Q: What does optB88-vdW//r²SCAN+rVV10 give for the reaction [C2H5O]* + MoO2Cl2 → Cl* + [C2H5O]MoO2Cl* at a full inhibitor layer of ethanol (bound by EtOH → C2H5O* + ½ H2; 5.4 per nm²), less one molecule per cell, on bare Co(0001) slab (1.47 nm² cell) (remark: not checked against measurements; a lower path may exist; the reference layer relaxed to a lower form; the top may be a constrained point on the way into the layer)?
A: The ETS − E(separated reactants) is -0.44 eV.

Task: estimate the RPBE//rev-vdW-DF2 result for the reaction NbH3Cp2(g) + 4 SiH3N(CH3)2(g) → NbSi2(s) + 2 cyclo[CH(SiH3)CHCHCHCH](g) + 4 CH3NCH2(g) + 13/2 H2(g) (remark: this method missed its lab check, putting depositions too far uphill).
Answer: reaction energy without zero-point or thermal corrections 4.28 eV, ΔrG at 200 °C, pi = 1 bar for every gas -1.28 eV, ΔrG at 300 °C, pi = 1 bar for every gas -2.25 eV and ΔrG at 400 °C, pi = 1 bar for every gas -3.23 eV